DFT results

compound  symmetry  system  theory  remark  result
unimolecular decomposition of GeCl₂I₂(g) to GeClI₂(g) and Cl(g)  -  -  PBE0-D3(BJ)//ωB97X-D3(BJ)  not checked against measurements  bond cleavage energy at 0 K 3.51 eV
monoclinic hafnium(IV) oxide  -  Ba at the Hf position adjacent to interstitial H, charge -3, C1 symmetry, local vibrational mode: the 2nd highest of 3  r2SCAN  may depend on the cell's size and k-points  fractional contribution of the defect's hydrogen atom to the kinetic energy of the mode 0.96
CCHC* on Co(0001)  -  -  RPBE//rev-vdW-DF2  the same calculation in rev-vdW-DF2 missed its lab check  formation energy ΔEf with respect to gaseous CH₄ and H₂ 5.29 eV
a single Ag adatom on Cu(100)  -  -  transition-state theory on r2SCAN+rVV10  this method missed its lab check on barriers  rate constant k_hop(25 °C) per path, easiest direction 92000 s⁻¹; rate constant k_hop(100 °C) per path, easiest direction 2.8e+06 s⁻¹; rate constant k_hop(250 °C) per path, easiest direction 1.4e+08 s⁻¹; rate constant k_hop(400 °C) per path, easiest direction 1.2e+09 s⁻¹
amorphous InGaZnO4 of low density (5.53 g/cm³)  -  In atom (bonded to 5 O; 3.79 Å from the defect) at interstitial H (charge -1; as a hydroxyl; nearest metals Zn at 2.4 Å, In at 2.5 Å, In at 2.5 Å, In at 2.6 Å and Ga at 2.9 Å)  LAK on r2SCAN geometries  such values missed their lab check, which had only other elements; a learned potential made the glass; it may ionize in a larger cell; metals trap two of the electrons, and in HSE06 such forms are almost never as stable as charge +1  QCC C_Q for In-115 159 MHz
Ti(C6H6)2 adsorbed on Al-terminated γ-TiAl(110)  -  -  RPBE//rev-vdW-DF2  the same calculation in rev-vdW-DF2 missed its lab check  adsorption energy E_ads (negative = bound) 0.14 eV; formation energy referenced to solid Ti and gas-phase CH₄ and H₂ 14.59 eV
RuCpEt(CO)2 adsorbed on 4H-SiC(0001), with one OH on each top Si atom  -  coverage 1.02 per nm², intact  RPBE-D3//r2SCAN+rVV10  not checked against measurements; an idealized termination  adsorption energy (negative if bound) -0.60 eV
a-Si₃N₄ with 4.3 NH₂/nm² and 4.3 NH/nm²  -  reaction [C2H3O2]* + Ru(EtCp)(dmpd) → dmpd* + [C2H3O2]Ru(EtCp) (Ru(EtCp)(dmpd) = (2,4-dimethylpentadienyl)(ethylcyclopentadienyl)ruthenium) at a full inhibitor layer of acetic acid (bound by AcOH + NH2* → C2H3O2* + NH3; 4.3 per nm²), 1.16 nm² cell, gas at 10 Pa  transition-state theory on r2SCAN+rVV10  not checked against measurements; from a constrained structure, not a true saddle; its edge-sharing tetrahedra may be unusually reactive; one patch of a glass that a learned potential made; the slab has a lower form; with estimated vibrations  lg(A/s⁻¹) for the forward reaction of the adsorbed reactant, T = 250 °C 14.3; log10(k/s⁻¹) from the adsorbed state at 250 °C -39.9
Sr₂Au₆Ga₃  R3̄c, no. 167  r2SCAN structure  r2SCAN + Boltzmann transport with a constant mean free path  this method missed its lab check  apparent carrier conc. n_Hall at 295 K (from magnitude of avg. RH) 0.880 ×10²² cm⁻³; 295 K Hall mobility per nm of MFP 2.66 cm² V⁻¹ s⁻¹
AlHCl₂* on Ru(0001)  -  -  r2SCAN+rVV10//rev-vdW-DF2  the same calculation in rev-vdW-DF2 missed its lab check on binding energies  ΔG_ads (harmonic approximation, 200 °C, 10 Pa) -2.09 eV; ΔG_ads (harmonic approximation, 300 °C, 10 Pa) -1.83 eV; ΔG_ads (harmonic approximation, 400 °C, 10 Pa) -1.59 eV
surface reaction SiHOCH(CH₃)₂(ads) → SiOCH(CH₃)₂(ads) + H(ads) on C49-TiSi₂(021) with Si termination (lattice parameters a < c < b)  -  -  RPBE//rev-vdW-DF2  not checked against measurements; the surface itself rearranges  ΔrE for separately adsorbed species -0.98 eV
wurtzite AlN with Mg on 16.7% of the cation sites and Si on 16.7% of the cation sites  -  (0001) film at -1% biaxial strain, one quasi-random Al32Mg8Si8N48 cell  PBEsol  not checked against measurements  ε11^S (static, ⊥ c) 8.45; εzz (static, z ∥ c) at constant strain 9.87
In-Ga-Zn oxide (amorphous, 4:1:1 metal atomic ratio)  -  O atom (bonded to 2 In and 1 Ga; 2.89 Å from the defect) at an O vacancy holding two H (charge 0; as two H on metals; the missing O was bonded to 2 In, 1 Ga and 1 Zn; nearest metals Ga at 2.0 Å, In at 2.4 Å, Zn at 2.4 Å, In at 2.5 Å and In at 3.2 Å)  HSE06 on r2SCAN geometries  such values missed their lab check; a learned potential made the glass  ¹⁷O NMR quadrupolar coupling parameter C_Q 5.18 MHz
amorphous SiO₂ with 4.1 OH/nm²  -  tetrakis(dimethylamido)hafnium adsorbed on a full inhibitor layer of methanesulfonic acid (bound by MeSO3H + OH* → CH3SO3* + H2O; 3.4 per nm²), less one molecule per cell,, 1.45 nm² cell  transition-state theory on optB88-vdW//r2SCAN+rVV10  not checked against measurements; one patch of a glass that a learned potential made; the slab has a lower form; with estimated vibrations  base-10 logarithm of the rate constant for desorption of the intact molecule in s⁻¹ at 150 °C 12.2
the aqueous cleavage of the Si-C bond of SiF3-CH2SiH3 (a cluster model of SiC or SiCO) by acid hydrolysis with H3O⁺  -  3 further explicit waters, etchant at 1 mol/L, associative path  PBE0-D3(BJ)/SMD//B3LYP-D4  this method missed its lab check; probably too high, as the hydronium must stay beside the bond  Gibbs free energy of activation ΔG‡ at 25 °C for the greatest climb from the reactants or any previously reached minimum 179.7 kJ mol⁻¹; log10 of the Eyring rate constant per bond (s⁻¹) at 25 °C and 1 M etchant -18.7
AlI₃* + ScI₃* → AlI₄* + ScI₂* on Al₃Sc(111) (Al/Sc termination)  -  -  harmonic transition-state theory on optB88-vdW//rev-vdW-DF2  the same calculation in rev-vdW-DF2 missed its lab check on barriers; the barrier may be too low, as DFT didn't follow the whole path; only an estimate, as no saddle converged  common logarithm of the rate constant of the forward reaction in s⁻¹ per site, at 200 °C and unit coverages -4.8; common logarithm of the rate constant of the forward reaction in s⁻¹ per site, at 300 °C and unit coverages -1.7; common logarithm of the rate constant of the forward reaction in s⁻¹ per site, at 400 °C and unit coverages 0.5
Ga₂O₃ in the amorphous state  -  O atom (bonded to 3 Ga; 3.33 Å from the defect) at an O vacancy (charge +2; the missing O was bonded to 3 Ga; nearest metals Ga at 2.4 Å, Ga at 2.5 Å, Ga at 2.6 Å, Ga at 3.5 Å and Ga at 3.5 Å)  r2SCAN  such values missed their lab check; a learned potential made the glass; includes a lasting rearrangement of the glass  ¹⁷O NMR quadrupolar coupling parameter C_Q 5.63 MHz; quadrupolar asymmetry 0.73
splitting of chemisorbed MoCl₅ into adsorbed MoCl₄ and a chlorine adatom on Si-terminated Mo₅Si₃(110)  -  -  RPBE//rev-vdW-DF2  it probably has a faster way to split  forward activation barrier from the adsorbed reactant 0.08 eV; apparent activation energy relative to the gas-phase reactant -1.86 eV
Cl on O's site in amorphous In-Ga-Zn oxide (In:Ga:Zn = 3:2:1)  -  at an O site originally bonded to Ga at 1.88 Å, Zn at 1.98 Å, In at 2.36 Å, In at 2.58 Å  r2SCAN  a learned potential made the glass; not checked against measurements; one site in one model; in a larger cell the conduction band may take its electrons; includes a lasting rearrangement of the glass  (−/+) level's depth below the conduction band minimum -0.98 eV
TiN(100) (clean surface)  -  reaction SiMe2(NMe2)2 → SiMe2(NMe2)* + NMe2* (SiMe2(NMe2)2 = bis(dimethylamino)dimethylsilane), 1.16 nm² cell  r2SCAN+rVV10  this method missed its lab check on barriers  activation barrier from the adsorbed state 0.98 eV; TS energy relative to separated reactants -0.45 eV
the gas-phase ion-pair formation e⁻ + GeCl2(NCMe) → GeCl(NCMe)⁺ + Cl⁻ + e⁻  -  NCMe: acetonitrile  PBE0-D3(BJ)//ωB97X-D3(BJ)  not checked against measurements  Eth (thermochemical, 0 K) 6.52 eV
the gas-phase dissociative ionization e⁻ + NiPr2 → CH3CHNCH(CH3)2 + CH3⁺ + 2 e⁻  -  parent molecule: diisopropylaminyl radical  r2SCAN-D4//ωB97X-D3(BJ)  not checked against measurements  Eth (thermochemical, 0 K) 10.94 eV
W(110) (clean surface)  -  reaction Ru(EtCp)2 → Ru(EtCp)* + EtCp* (Ru(EtCp)2 = bis(ethylcyclopentadienyl)ruthenium) at a full inhibitor layer of pyridine (bound by pyridine → C5H4N* + ½ H2; 4.7 per nm²), less one molecule per cell,, 1.48 nm² cell  optB88-vdW//r2SCAN+rVV10  not checked against measurements; a spectator ligand has slipped on or left its metal; from a constrained structure, not a true saddle; the inhibitors move aside, over an unknown barrier; the true top may be higher  TS energy relative to separated reactants 2.04 eV; activation barrier from the adsorbed state 3.20 eV; change in transition-state energy due to the inhibitor (inhibited − uninhibited, most favorable site on each) 4.80 eV
Si₀.₅Ge₀.₅(100)-(2×1) with one F per dimer atom  -  etch step (*Ge)SiF3 + *Ge-F → *Ge + *Ge + SiF4(g) (SiF4 leaving, with a neighbour's F; once the site has reacted with 2 F2), at a site where one Si atom starts bonded to F at 1.56, F at 1.59, F at 1.59, Ge at 2.36 Å, 1.22 nm² cell  r2SCAN+rVV10  one random arrangement of the alloy  Si-F separation at the saddle point (bond formed in the reaction) 1.71 angstrom; germanium-fluorine distance in the transition-state geometry, for the bond that breaks 2.08 angstrom; silicon-germanium distance in the transition-state geometry, for the bond that breaks 2.66 angstrom; lower bound for the TS imaginary mode (magnitude) 66 cm-1
parallel HfSe₂ homobilayer with the stacking sequence AbC BcA  -  sites lettered from the bottom, anions in capitals  optB86b-vdW  not checked against measurements; sensitive to the choice of valence shells  total energy relative to the AbC AbC-stacked bilayer 31.56 meV per unit cell; perpendicular distance between facing atomic planes of neighbouring layers 3.198 angstrom
CHC(O)CC(C)O* dissociation to CC(O)CC(C)O* + H* at the (321) surface of molybdenum  -  -  RPBE//rev-vdW-DF2  not checked against measurements  ΔrE for separately adsorbed species 0.03 eV
gas-phase dissociative electron attachment e⁻ + Si(OH)(OEt)2 → Si(OH)(OEt) + OEt⁻  -  -  ωB97M-V//ωB97X-D3(BJ)  not checked against measurements  Eth (thermochemical, 0 K) 1.04 eV
CaCuIn₂  Cmcm, no. 63  r2SCAN structure, axes a < c < b  r2SCAN with spin–orbit coupling + Boltzmann transport with a constant mean free path  not checked against measurements  three-axis average of the transverse orbital MR at a field-mean free path product of 100 T nm 1.5 %; three-axis average of the transverse orbital MR at a field-mean free path product of 1000 T nm 39 %; longitudinal Lorentz-force magnetoresistance Δρ/ρ0 (three-axis mean, B × mean free path = 100 T nm) 0.49 %; longitudinal Lorentz-force magnetoresistance Δρ/ρ0 (three-axis mean, B × mean free path = 1000 T nm) 11 %
hydroxylated α-Al2O3(0001), with 15.3 bridging OH per nm²  -  reaction O-H* + TaCl5 → O-TaCl4* + HCl (first ligand exchange), 1.37 nm² cell  transition-state theory on r2SCAN+rVV10  this method missed its lab check on barriers; a lower path may exist  log10 k_int (k_int in s⁻¹, from an intermediate) at 100 °C 2.7; log10 k_int (k_int in s⁻¹, from an intermediate) at 200 °C 5.0; log10 k_int (k_int in s⁻¹, from an intermediate) at 300 °C 6.4; log10 k_int (k_int in s⁻¹, from an intermediate) at 400 °C 7.5
*CHCHC → *CCHC + *H on Rh(111) predosed with oxygen to 7.9 atoms nm⁻²  -  1.01 nm² cell  optB88-vdW//rev-vdW-DF2  the same calculation in rev-vdW-DF2 missed its lab check on clean surfaces' barriers; the layer rearranges into a higher form than its reference, and a lower one may exist; the search may have missed a lower arrangement of the layer  forward activation barrier from the adsorbed reactant 1.10 eV; reverse activation barrier from the separately adsorbed products 0.34 eV; difference in gas-referenced transition-state energy between the covered and clean surfaces (covered − clean) 1.95 eV
the gas-phase ligand exchange Ir(acac)(CO)2 + SiH3N(CH3)2 → Ir(N(CH3)2)(CO)2 + SiH3OC(CH3)(CHC(CH3)(O))  -  acac: acetylacetonate  ωB97M-V//ωB97X-D3(BJ)  not checked against measurements; a far lower saddle may exist  enthalpy change at 298 K from the separated reactants to the singlet activated complex of step 2 of 2 75.5 kJ mol⁻¹
hydrogen-covered silicon (110)  -  band of the Ge-H stretch of GeH bonded to Ge and two Si (2 modes per cell) at the reacting site before the step H* + H* → H2(g) (at two bonded surface atoms (Ge-H and Ge-H)), 1.3 nm² cell  PBEsol  not checked against measurements; rough, from few k-points  in-plane infrared intensity Ix + Iy per cell 270 km/mol